Calculations on Al_Hg (next to 3 S and 1 Se) in Hg2Zn3S2Se3 in Cm (1 in every 6 substituted) with DFT-PBEsol yield a lattice constant a of 6.995 Å, a lattice constant b of 4.039 Å, a lattice constant c of 16.75 Å, a mean distance from the doped site to its 4 nearest neighbours of 2.319 Å and a change in volume per atom of -0.646 %.

Calculations on Cl_S in In4Se3S in P3m1 (1 in every 4 substituted) with PBE+D3(BJ) yield a lattice constant a of 4.018 Å, a lattice constant c of 16.67 Å, a mean distance from the doped site to its 3 nearest neighbours of 2.751 Å and a change in volume per atom of 0.910 %.